DFT results

compound, space group, functional, remark, highest phonon wavenumber at q = 0 (without LO–TO splitting) [cm^-1]
Pb₂Ga₂Te₅, Cm, SevenNet-l3i5 (machine-learned potential), without LO-TO splitting, 218